DFT results

vacuum-separated ZrO2 (-101) slab containing 5 cation layers and constructed from the monoclinic structure (space group P21/c), clean slab | r²SCAN+rVV10 (remark: not checked against measurements) | mean interplanar spacing of cation planes 1 and 2 over both film surfaces, indexed from each surface inwards: 1.723 Å | mean interplanar spacing of cation planes 2 and 3 over both film surfaces, indexed from each surface inwards: 1.919 Å
slab model of the orthorhombic Pca21 HfO2 (011) surface (free-standing, 5 cation layers), bulk polarization along c, pristine surfaces | r²SCAN+rVV10 (remark: not checked against measurements) | cation-plane spacing d(1–2), numbered inwards from the face at the positive end of the polarisation: 1.377 Å | cation-plane spacing d(2–3), numbered inwards from the face at the positive end of the polarisation: 1.959 Å | cation-plane spacing d(3–4), numbered inwards from the face at the positive end of the polarisation: 1.869 Å | cation-plane spacing d(4–5), numbered inwards from the face at the positive end of the polarisation: 1.536 Å